DFT results

AuNa2As (Cmcm) by r2SCAN, of the electrons alone, at long wavelengths → refractive index 3.510, birefringence 1.872
LiGaGe-type ZnLiSb by r2SCAN, of the electrons alone, at long wavelengths → refractive index 3.800, birefringence 0.159
Mg6SbPN2 (Imm2) by r2SCAN, of the electrons alone, at long wavelengths → refractive index 2.979, birefringence 0.013
CaBr2O4 (C2/m) by r2SCAN, of the electrons alone, at long wavelengths → refractive index 2.027, birefringence 0.585